First-principles data

Calculations on Al(CH3)2 adsorbed on (110)-oriented, Al/Ni-terminated NiAl after prior adsorption of 7.5 CH3 per nm² (0.94 nm² cell) with rev-vdW-DF2 (remark: the layer rearranges into a higher form than its reference, and a lower one may exist; an adsorbed state may be short-lived; the layer has a lower arrangement that the search missed) yield a nearest-neighbour Al_ads–Ni_surf distance of 2.37 Å, a nearest-neighbor distance from adsorbate Al to surface Al of 3.12 Å, a max. Al-C bond length (adsorbate) of 2.00 Å and a max. C-H bond length (adsorbate) of 1.11 Å.
With r2SCAN+rVV10, we obtain for the band of the Hf-O stretch of O bonded to Hf and three La (mixed with the La-O stretch of O bonded to Hf and three La; one mode per cell) at the reacting site after the step O-H* + HfCl4 → O-HfCl3* + HCl on hydroxylated hexagonal La2O3(0001), with 10.0 OH per nm² (1.2 nm² cell) (remark: such values missed their lab check in r2SCAN+rVV10; one of several forms of this termination; the product may have lower forms) a ν̃_harm of 652 cm⁻¹ and a harmonic frequency with H replaced by D of 667 cm⁻¹.
Calculations on an O atom (bonded to 3 In; 3.24 Å from the defect) at interstitial H (charge -1; as a hydroxyl; nearest metals Zn at 2.4 Å, Zn at 2.4 Å, Zn at 2.5 Å, In at 2.5 Å and In at 3.1 Å) in amorphous indium zinc oxide with an atomic In:Zn ratio of 5:1 with LAK on r2SCAN geometries (remark: such values missed their lab check; a learned potential made the glass; metals trap two of the electrons, and in HSE06 such forms are almost never as stable as charge +1; includes a lasting rearrangement of the glass; the sign means little, as η is near 1) yield a ¹⁷O QCC (C_Q) of 3.53 MHz.
Calculations on a Si atom (bonded to 2 H and 2 N, and to N of the surface) of intact adsorbed SiH2(NHtBu)2 on bare cubic TaN(100), distorted (coverage 0.65 per nm²) with PBEsol ΔSCF on r2SCAN+rVV10 geometries (remark: its lab check passed, but had no case like this; the thin slab distorts; the surface is metastable, as it has a lower form; the slab is probably too thin, so it may be 0.4 eV off) yield a Si 2p3/2 BE (vs. E_F, one-point calibration to experiment) of 102.20 eV.
With ωB97M-V/SMD//B3LYP-D4 with no outer waters and a literature proton hydration energy, we obtain for the loss of H⁺ from [Pt(NH3)3(H2O)]²⁺ to form [Pt(NH3)3(OH)]⁺ in aqueous solution (remark: this method missed its lab check; the method's mean absolute error on like measurements is 4.1 log units) a pKa (25 °C) of 3.1 and a standard-state reaction Gibbs free energy (25 °C) of 17.6 kJ/mol.
With HISS, we obtain for a Si–vacancy defect pair (Si_{C}–V_{C}) in 4H-silicon carbide (on the hexagonal site of C and the quasi-cubic site of C, net spin 1 μB at charge +1 and 0 μB at charge 0, in a metastable form at charge +1) (remark: this method missed its lab check) a charge-state transition level (+/0) referenced to the VBM of 1.58 eV and a charge-state transition level (+/0) under the CBM of 2.10 eV.
Calculations on an intermediate of the gas-phase ligand exchange Mo(CH2CHCH2)4 + BH3 → MoH(CH2CHCH2)3 + BH2CH2CHCH2 (singlet, with both the old and the new bonds) with PW6B95-D3(BJ)//ωB97X-D3(BJ) (remark: not checked against measurements) yield a 298 K enthalpy referenced to the isolated reactants of -82.2 kJ/mol.
With optB88-vdW on rev-vdW-DF2 geometries, we obtain for an ordered monolayer of the thiol C12H10S (R-SH → RS* + H*, R = biphenyl-4-yl, H* on a surface anion) on bare wurtzite ZnO(10-10) (2.98 molecules per nm², 1 per cell) (remark: not checked against measurements) an average reaction energy per adsorbate (uncoated surface and gas as reference, negative = favourable) of -2.98 eV.